Calculated properties

| crystal | case | functional | remark | charge state stable throughout the band gap of amorphous In$_{3}$GaZn$_{2}$O$_{8}$ [e] |
|---|---|---|---|---|
| an O vacancy near the interface of amorphous HfO2 on amorphous In3GaZn2O8 | 5.5 Å into the amorphous HfO2 from interface 2, at a site bonded to 3 Hf | r2SCAN | one site in one model; shallow levels aren't counted; a lower structure may be missing | 2 |
| Si on In's site near the interface of amorphous Al2O3 on amorphous In3GaZn2O8 | 2.3 Å into the amorphous In3GaZn2O8 from interface 1 | TASK | one site in one model; shallow levels aren't counted | 1 |